Computed values

Mo2C(010) (Pbcn)/Au(111) (Fm-3m) interface | r²SCAN+rVV10 | work of separation: 3.19 J/m² | shortest distance across: 2.24 Å | contact potential: -0.912 eV